First-principles data

r2SCAN gives La$_3$Y$_5$O$_{12}$ (P1) an average Bader volume of La of 19.5 Å^3, an average Bader volume of Y of 13.2 Å^3 and an average Bader volume of O of 16.6 Å^3.
r²SCAN+rVV10 gives C$_2$H$_6$N$_8$O$_5$ (P$\bar{1}$) a theoretical V(∂E$_g$^dir/∂V) of 1.85 eV and a bulk modulus B of 17.4 GPa.
r²SCAN+rVV10 predicts that CsBaUSe4 (Cmcm) has an average partial charge on cesium by Bader partitioning of 0.78 e, an average partial charge on barium by Bader partitioning of 1.54 e, an average partial charge on uranium by Bader partitioning of 1.96 e and an average partial charge on selenium by Bader partitioning of -1.07 e.
r²SCAN+rVV10 gives C2H9GeNO (Pnma) a stiffness matrix element C$_{44}$ of 2.5 GPa, a stiffness matrix element C$_{55}$ of 10.6 GPa and a stiffness matrix element C$_{66}$ of 3.2 GPa.